First-principles data

1. NbW₂Si₆ [Fmmm]: PET-OMAD-S (machine-learned potential) lowest optical phonon at the zone centre (negative if imaginary) 134.9 cm⁻¹
2. Si₄Ge₃C [P4̄3m]: AM05 density of states within about 0.4 eV of the Fermi level 0.097 states/eV per atom